RPBE on r2SCAN+rVV10 geometries gives a short-circuited Rh(111)/Hf0.5Zr0.5O2(111)/Rh(111) capacitor with the film in the ferroelectric Pca2_1 phase (6 cation planes thick, ordered alloy, fcc Rh strained to fit the film, abrupt single-domain model, polarization counted from cubic fluorite, with 1/2 O removed and 1/2 F added for each outermost cation at its top interface, polarized away from the top interface) (remark: not checked against measurements; includes any change in the interface's reconstruction) an energy change from the stoichiometric interface (relative to O2 and F2 at 0 K, uncorrected) of -0.36 eV per O replaced. PBEsol with a finer k-mesh on r2SCAN+rVV10 geometries gives a polar orthorhombic Hf0.5Zr0.5O2(001) thin film (space group Pca2_1) with silicon-terminated CoSi2(001) top and bottom electrodes shorted together (8 cation planes thick, ordered alloy, fluorite-type CoSi2 strained to fit the film, abrupt single-domain model, polarization counted from cubic fluorite, with 1/2 O removed and 1/2 F added for each outermost cation at its top interface, polarized toward the top interface) (remark: not checked against measurements; the electrode is strained by up to 5.1%; includes any change in the interface's reconstruction) an energy change from the stoichiometric interface (relative to O2 and F2 at 0 K, uncorrected) of 0.41 eV per O replaced.